## trigonal NbMoSSe3 [P3m1, #156], +1% biaxial strain in the (0001) plane, other dimensions held
DFT (LDA) results
N(E) within ~0.2 eV of E_F: 0.458 states/eV per atom

## trigonal PbSi4C4Sn [P3m1, #156], +1.6% biaxial strain in the (0001) plane
DFT (LDA) results
N(E) within ~0.2 eV of E_F: 0.180 states/eV per atom
ΔE vs. the undeformed cell: 8.377 meV atom⁻¹
mean biaxial stress (tension positive): 5.659 GPa